First-principles data

SiSe₂ (Ibam, #72), neutral Se-on-Si antisite, 36-atom cell / PBE+D3(BJ) / mean outward shift of the defect site's first shell of neighbours: 0.222 Å / largest shift of a host atom: 0.401 Å
Sc₂InAl₃N₆ (Cm, #8), neutral N vacancy (next to 2 Al, 2 In and 2 Sc), 36-atom cell / r²SCAN / mean outward shift of the defect site's first shell of neighbours: 0.015 Å / largest shift of a host atom: 0.185 Å
ScGaAl2O6 (R3), neutral O vacancy (site 2 of 2), 40-atom cell / r²SCAN / mean outward shift of the defect site's first shell of neighbours: -0.044 Å / largest shift of a host atom: 0.458 Å
SrRuO₃ (Cmcm, #63), neutral Ru vacancy, 30-atom cell / GGA-PBE / mean outward shift of the defect site's first shell of neighbours: 0.274 Å / largest shift of a host atom: 0.409 Å
Ba₂ZrSnO₆ (Fm-3m, #225), neutral Zr vacancy, 40-atom cell / GGA-PBEsol / mean outward shift of the defect site's first shell of neighbours: 0.074 Å / largest shift of a host atom: 0.158 Å
NbW₂MoS₈ (P3m1, #156), neutral S vacancy (site 3 of 8), 36-atom cell / PBE+D3(BJ) / mean outward shift of the defect site's first shell of neighbours: 0.062 Å / largest shift of a host atom: 0.077 Å
Hf₂CN (C2/m, #12), neutral C vacancy, 32-atom cell / r²SCAN / mean outward shift of the defect site's first shell of neighbours: 0.080 Å / largest shift of a host atom: 0.095 Å
Nb₃WC₄ (Pm-3m, #221), neutral Nb-on-W antisite, 32-atom cell / GGA-PBEsol / mean outward shift of the defect site's first shell of neighbours: 0.020 Å / largest shift of a host atom: 0.020 Å
Mg2CoO4 (Fd-3m), neutral Mg-on-Co antisite, 28-atom cell / GGA-PBE / mean outward shift of the defect site's first shell of neighbours: 0.148 Å / largest shift of a host atom: 0.154 Å
AlH₃ (Fd-3m, #227), neutral Al vacancy, 64-atom cell / GGA-PBE / mean outward shift of the defect site's first shell of neighbours: -0.361 Å / largest shift of a host atom: 0.370 Å
CuPt-ordered In₀.₅Ga₀.₅As, neutral As-on-Ga antisite, 28-atom cell / GGA-PBEsol / mean outward shift of the defect site's first shell of neighbours: 0.109 Å / largest shift of a host atom: 0.168 Å
ordered MoS₁.₂₅Se₀.₇₅ (P3m1, #156), neutral Se vacancy (site 2 of 3), 36-atom cell / PBE+D3(BJ) / mean outward shift of the defect site's first shell of neighbours: -0.029 Å / largest shift of a host atom: 0.031 Å
ordered CdTe₀.₂₅Se₀.₇₅ (P-43m, #215), neutral Se vacancy, 32-atom cell / GGA-PBEsol / mean outward shift of the defect site's first shell of neighbours: -0.006 Å / largest shift of a host atom: 0.734 Å
WMoN2 (P3m1), neutral Mo vacancy (site 1 of 2), 32-atom cell / DFT-LDA / mean outward shift of the defect site's first shell of neighbours: 0.020 Å / largest shift of a host atom: 0.166 Å
Fe₂Pt₃Ni₃ (P-4m2, #115), neutral Fe vacancy (next to 8 Ni and 4 Pt), under -2% of biaxial strain in the (001) plane, 32-atom cell / GGA-PBEsol / mean outward shift of the defect site's first shell of neighbours: -0.013 Å / largest shift of a host atom: 0.042 Å
ordered Zr₀.₅Ti₀.₅Si (Pmn2₁, #31), neutral Ti vacancy, 32-atom cell / GGA-PBE / mean outward shift of the defect site's first shell of neighbours: -0.069 Å / largest shift of a host atom: 0.121 Å
W3Mo5 (C2/m), neutral W vacancy (next to 5 Mo and 3 W), 32-atom cell / GGA-PBEsol / mean outward shift of the defect site's first shell of neighbours: -0.017 Å / largest shift of a host atom: 0.036 Å
Y₃In₂Al₂GaN₈ (Cm, #8), neutral Y-on-In antisite (site 2 of 2), 32-atom cell / GGA-PBEsol / mean outward shift of the defect site's first shell of neighbours: 0.032 Å / largest shift of a host atom: 0.198 Å
PtPd3Ni2Si3 (Amm2), neutral Si-on-Ni antisite, 36-atom cell / GGA-PBEsol / mean outward shift of the defect site's first shell of neighbours: 0.180 Å / largest shift of a host atom: 0.263 Å
Ga2AlPAs2 (Pm), neutral As-on-Ga antisite (site 3 of 4), 24-atom cell / GGA-PBEsol / mean outward shift of the defect site's first shell of neighbours: 0.107 Å / largest shift of a host atom: 0.132 Å
NaCl-type GaTe, neutral Te-on-Ga antisite, 32-atom cell / GGA-PBEsol / mean outward shift of the defect site's first shell of neighbours: 0.131 Å / largest shift of a host atom: 0.131 Å
Ni3S4 (Fd-3m), neutral S vacancy, 28-atom cell / GGA-PBE / mean outward shift of the defect site's first shell of neighbours: 0.190 Å / largest shift of a host atom: 0.480 Å
ordered Ta₁.₅Nb₀.₅O₅ (Pm, #6), neutral O vacancy (site 8 of 10), 28-atom cell / GGA-PBEsol / mean outward shift of the defect site's first shell of neighbours: -0.017 Å / largest shift of a host atom: 0.157 Å
C15 Au₂Na, neutral Na vacancy, 24-atom cell / r²SCAN / mean outward shift of the defect site's first shell of neighbours: -0.035 Å / largest shift of a host atom: 0.207 Å
PtBi₂ (I4/mmm, #139), neutral Pt vacancy, 27-atom cell / GGA-PBEsol / mean outward shift of the defect site's first shell of neighbours: 0.028 Å / largest shift of a host atom: 0.187 Å
GeSi5N8 (I-4), neutral Si vacancy (site 1 of 2), 28-atom cell / GGA-PBE / mean outward shift of the defect site's first shell of neighbours: 0.121 Å / largest shift of a host atom: 0.197 Å
TaMoCN (P-6m2, #187), neutral Mo-on-Ta antisite (next to 6 N), 32-atom cell / r²SCAN / mean outward shift of the defect site's first shell of neighbours: -0.013 Å / largest shift of a host atom: 0.116 Å
trirutile Ta₂VO₆, neutral vanadium-on-Ta antisite, 36-atom cell / GGA-PBE / mean outward shift of the defect site's first shell of neighbours: 0.031 Å / largest shift of a host atom: 0.143 Å
Ga₅N₂P₂As (R3m, #160), neutral P vacancy (site 2 of 2), 40-atom cell / r²SCAN / mean outward shift of the defect site's first shell of neighbours: -0.108 Å / largest shift of a host atom: 0.206 Å
CuAu-I Ga₀.₅Al₀.₅As, neutral As-on-Ga antisite, 64-atom cell / DFT-LDA / mean outward shift of the defect site's first shell of neighbours: 0.138 Å / largest shift of a host atom: 0.138 Å
Pt, neutral vacancy, 27-atom cell / GGA-PBE / mean outward shift of the defect site's first shell of neighbours: -0.063 Å / largest shift of a host atom: 0.063 Å
W3MoSe5Te3 (P3m1), neutral Te vacancy (site 1 of 3), 36-atom cell / rev-vdW-DF2 / mean outward shift of the defect site's first shell of neighbours: -0.201 Å / largest shift of a host atom: 0.238 Å